Simulation summary

| Formula | Space group | Functional | Remark | Formation energy [eV per atom] |
|---|---|---|---|---|
| Rh2CoFe5 | P4/mmm | GGA-PBEsol | - | 0.0 |
| Al4InN2P3 | R3m | vdW-DF-cx | doubtful: it includes the strain energy of another functional's geometry | -0.6 |
| Zn2BeSSe2 | Imm2 | HSE | - | -0.9 |
| SrAg2SiS3Se | P1 | r²SCAN | - | -1.0 |
| Al5AgCo4 | P4/mmm | HSE | doubtful | -0.4 |
| Sn4CdS2Te3 | I4/mmm | PET-MAD-S 1.6 (machine-learned potential) | - | -0.3 |
| Ga2Ag5 | P-1 | SG4 | doubtful: it includes the strain energy of another functional's geometry | -0.1 |
| AgPt2Ru3 | Cm | GGA-PBEsol | - | 0.2 |
| Au5HfY4 | P4/mmm | MACE-MPA-0 (machine-learned potential) | - | -0.8 |
| KRbCs4As2 | P-6m2 | vdW-DF3-opt2 | doubtful: it includes the strain energy of another functional's geometry | -0.4 |
| HgPb3S4 | P-43m | PET-OMAD-S (machine-learned potential) | - | -0.3 |
| Al5CuIrTi | P3m1 | PET-OMat-S (machine-learned potential) | - | -0.4 |
| CAl4Cl6O | R3m | rev-vdW-DF2 | - | -1.0 |
| SnBa4Br10 | I4/m | BLYP | doubtful: it includes the strain energy of another functional's geometry | -2.2 |
| Ag5Zn4Al | P4/mmm | PET-OMAD-S (machine-learned potential) | - | -0.1 |
| Ga2AsSb | Aem2 | MACE-MPA-0 (machine-learned potential) | - | -0.2 |
| In4AuNi7 | P-6m2 | SCAN | doubtful: the cell isn't fully relaxed | 0.0 |
| Sn4ZnFe2 | R-3m | HSE | not the ground state; doubtful: it includes the strain energy of another functional's geometry | 0.2 |
| Al2Fe5C3 | R-3m | SevenNet-l3i5 (machine-learned potential) | - | 0.0 |
| ZnSn2MgTe4 | Pmm2 | PET-OMAD-S (machine-learned potential) | - | -0.3 |
| Cu2PdF5 | C2/m | HSE | doubtful: it includes the strain energy of another functional's geometry | -1.2 |
| NiRhCu6 | P4/mmm | r²SCAN | - | 0.0 |
| Ac2SeTeH2 | P-3m1 | HSE | - | -1.6 |
| Ga2InBP4 | P1 | r²SCAN | - | -0.2 |